First-principles data

Formula; System; Method; Remark; Areal density of contacts from the film's Ti to the electrode's Al [per nm²]; Shortest length of contacts from the film's Ti to the electrode's Al [Å]; Mean length of contacts from the film's Ti to the electrode's Al [Å]
short-circuited capacitor of tetragonal P4mm PbZr₀.₅Ti₀.₅O₃(001) with Co-terminated CoAl(001) electrodes; 17 cation planes thick, ending in (Zr,Ti)O2, ordered alloy, CsCl-type CoAl strained to fit the film, abrupt single-domain model, at the interface that the polarization points toward; r2SCAN+rVV10; not checked against measurements; 3.1; 3.02; 3.02